Calculated properties

Y6In2O in Fm-3m, (111) surface, ending in Y3In over Y3In; DFT (r2SCAN); work function φ: 3.41 eV
Fe7Al12 in P-1, (001) surface, ending in half a plane of Al over Al, Al and Fe; DFT (r2SCAN); work function φ: 4.32 eV